First-principles data

Q: What does r²SCAN give for MgYCu2Si2 (space group P-3m1)?
A: The resistivity ρ at 300 K is 23 uOhm cm.